Crystal, Space group, Case, Method, Result
ordered In0.25Al0.75P0.25As0.75, "Pmm2, orthorhombic", "-3% [010] uniaxial strain, lateral dimensions fixed", r²SCAN, strain energy per atom 9.600 meV atom⁻¹; uniaxial tensile stress (negative in compression) -4.458 GPa
HfSn2GeO8, "C2/m, monoclinic", -, r²SCAN, effective mass of electrons 0.30 mₑ